DFT results

r2SCAN+rVV10 predicts that a free-standing HfO2 slab (parent phase: polar orthorhombic Pca21, orientation: (010), cation layers: 6) (polar axis c, at +3% biaxial strain, bare) (remark: not checked against measurements) has an in-plane normal stress of the equally strained bulk along the 5.19 Å lattice vector (positive in tension) of 11.66 GPa, a bulk stress σ_yy at the same strain (y in-plane and perpendicular to the 5.19 Å cell edge, tension positive) of 9.88 GPa and an in-plane shear stress along the 5.19 Å cell axis (absolute value, bulk reference at the same strain) of 0.00 GPa.